Calculated properties

| Formula | Symmetry | Functional | Remark | B/G | Speed of longitudinal sound waves [km s⁻¹] | Shear sound velocity [km s⁻¹] | Debye sound velocity vD [km s⁻¹] | TD [K] | Lower limit of lattice thermal conductivity [W m-1 K-1] |
|---|---|---|---|---|---|---|---|---|---|
| In6YLa5 | Immm, orthorhombic | DFT-r2SCAN | metallic, and in good metals electrons carry most of the heat | 2.44 | 3.47 | 1.79 | 2.00 | 191 | 0.40 |
| Pd3Te | Fm-3m, cubic | DFT-r2SCAN | metallic, and in good metals electrons carry most of the heat | 7.24 | 3.96 | 1.35 | 1.54 | 179 | 0.56 |